## monoclinic InPd₂SnBi (space group C2/m, No. 12)
PBEsol results
volume: 22 Å³ per atom

## triclinic CoBiAsO₅ (space group P1̄, No. 2), neutral missing oxygen atom (site 1 of 5), 32-atom cell, from the pure elements
PBEsol results
remark: doubtful: the cell isn't fully relaxed
formation energy: 2.3 eV

## L12 PtNi₃ (1 1 1) surface, 4.2 Å film
PBEsol+SOC results
density of states within about 0.2 eV of the Fermi level: 1.824 states/eV per atom
largest spin moment on one atom: 0.708 μB
largest orbital moment on one atom, in size: 0.113 μB

## monoclinic AgCu₂ (space group Cm, No. 8), neutral missing silver atom (site 1 of 3), 36-atom cell
r2SCAN results
density of states within about 0.4 eV of the Fermi level: 0.287 states/eV per atom

## tetragonal Sr₂MgRhO₆ (space group I4/m, No. 87), neutral missing oxygen atom (4-fold site), 30-atom cell, from the pure elements
vdW-DF2 results
remark: not the ground state; doubtful: it includes the strain energy of another functional's geometry
formation energy: 1.7 eV

## tetragonal W₈Cr (1 1 0) surface (space group I4/mmm, No. 139), 13.2 Å film
r2SCAN+rVV10 results
density of states within about 0.2 eV of the Fermi level: 0.618 states/eV per atom

## monoclinic Ca₃Zn₂Ge₄ (space group C2/m, No. 12)
PBEsol results
density of states within about 0.2 eV of the Fermi level: 0.208 states/eV per atom

## orthorhombic CuGe₂P₃ (space group Imm2, No. 44), neutral oxygen interstitial, 30-atom cell
r2SCAN results
largest shift of a host atom: 0.489 Å

## triclinic Cd₄Hg₃SeTe₆ (space group P1, No. 1), tellurium-site antimony (site 3 of 6), 1 in 12
LDA results
remark: doubtful: it includes the strain energy of another functional's geometry
substitution energy: 1.3 eV

## orthorhombic Zn₃V₂O₈ (space group Cmce, No. 64), oxygen-site arsenic (4-fold site), 1 in 16
PBEsol results
substitution energy: 5.7 eV

## trigonal BaLa₂Se₃ (space group P3̄m1, No. 164), neutral missing selenium atom (next to 3 Ba and 3 La), 24-atom cell
r2SCAN results
density of states within about 0.4 eV of the Fermi level: 0.523 states/eV per atom

## double perovskite Ba₂MgTeO₆, barium-site scandium, 1 in 8
r2SCAN+D3(BJ)+SOC results
substitution energy: 2.3 eV

## monoclinic Fr₅BrClI₃ (space group Cm, No. 8)
PET-MAD-S 1.6 (machine-learned potential) results
volume: 55 Å³ per atom

## hexagonal TaMnB₄ (space group P6/mmm, No. 191), manganese-site copper, 1 in 8
HSE06 results
density of states within about 0.4 eV of the Fermi level: 0.201 states/eV per atom
spin polarisation near the Fermi level: -1.06 %
net spin moment of the cell: 3.624 μB
largest spin moment on one atom: 3.175 μB

## monoclinic TaMo₃Se₄S₂Te₂ (space group Cm, No. 8)
PET-OMAD-S (machine-learned potential) results
remark: doubtful: it includes the strain energy of another functional's geometry
formation energy: -0.7 eV per atom

## hexagonal Ti₂Ta (101̄1) surface (space group P6/mmm, No. 191), 4.5 Å film
r2SCAN+SOC results
remark: doubtful: it includes the strain energy of another functional's geometry
surface energy: 2.2 J/m²

## trigonal Ru₂Co₃Ni (112̄0) surface (space group P3m1, No. 156), 7.8 Å film
HSE06 results
remark: doubtful: it includes the strain energy of another functional's geometry
surface energy: 2.2 J/m²

## rhombohedral Hf₂PtNiSi₂ (space group R3m, No. 160)
r2SCAN results
hole mass (harmonic mean over directions): 0.632 m_e
shear modulus (Hill average): 81.25 GPa
Young's modulus (Hill average): 209.9 GPa
elastic constant C11: 276.2 GPa
elastic constant C12: 117.6 GPa
elastic constant C13: 107.3 GPa

## orthorhombic Sc₂Zn₃Si (space group Fmmm, No. 69), neutral missing scandium atom (next to 2 Sc, 2 Si and 10 Zn), 36-atom cell
HSE06 results
density of states within about 0.4 eV of the Fermi level: 0.416 states/eV per atom

## AuInSn2 (space group R3m), (11-20) surface, 8.7 Å film
rMS-RPBEl results
remark: doubtful
density of states within about 0.2 eV of the Fermi level: 0.396 states/eV per atom

## cubic Ti₃Sn (space group Pm3̄n, No. 223), tin-site antimony, 1 in 8
r2SCAN results
density of states within about 0.4 eV of the Fermi level: 1.422 states/eV per atom

## cubic Ba₂CaFeO₆ (1 1 0) surface (space group Fm3̄m, No. 225), 5.8 Å film
r2SCAN results
density of states within about 0.2 eV of the Fermi level: 0.504 states/eV per atom
spin polarisation near the Fermi level: 12.72 %
largest spin moment on one atom: 1.990 μB

## Heusler FeCo₂Ge (space group Fm3̄m, No. 225), iron-site nickel, 12.5% Ni
r2SCAN results
density of states within about 0.4 eV of the Fermi level: 0.341 states/eV per atom
spin polarisation near the Fermi level: -12.10 %
net spin moment of the cell: 45.44 μB
largest spin moment on one atom: 3.130 μB

## triclinic Hf₂VTe₆ (space group P1̄, No. 2)
HSE06 results
density of states within about 0.4 eV of the Fermi level: 0.212 states/eV per atom
spin polarisation near the Fermi level: 16.13 %
largest spin moment on one atom: 2.042 μB